| Compound | Space group | Case | Theory | Remark | Computed band gap [eV] |
|---|---|---|---|---|---|
| orthorhombic VWSiN | Pmm2 | - | DFT-PBEsol | - | 0.00 |
| CdMn4Se4Te | Cm | - | DFT-HSE06 | not the ground state | 1.37 |
| orthorhombic MoTa8W3 | Immm | pressure: 16 GPa | LDA (VWN) | - | 0.00 |
| rhombohedral CuGePS | R3m | - | HISS | - | 1.02 |
| monoclinic Au2MgF8 | C2/m | biaxially strained by -1.5% in the (001) plane | HSE06+D3(BJ) | - | 3.98 |
| monoclinic AlIn2ScN4 | C2/m | - | DFT-r2SCAN | - | 2.02 |
| rhombohedral SnZnSc2O6 | R3 | - | DD-r²SCANH | - | 5.86 |
| PbTiO3 | P21/m | - | DFT-r2SCAN | - | 3.38 |